DFT results

| Compound | Symmetry | Theory | Calculated electronic band gap [eV] |
|---|---|---|---|
| HfSiC2 | R3m | r2SCAN meta-GGA | 1.58 |